DFT results

## rhombohedral F3 Li4 (R-3m, #166)
r2SCAN+rVV10 results
layer exfoliation energy: 135.1 meV/Å²